Simulation summary

tetragonal Ca5Rh2Au in I4/mcm, #140 | DFT-r2SCAN | DOS at EF with SOC 0.57 per eV per atom
tetragonal HfRh5Ge in P4/mmm, #123 | DFT-r2SCAN | formation energy from the elements -0.57 eV/atom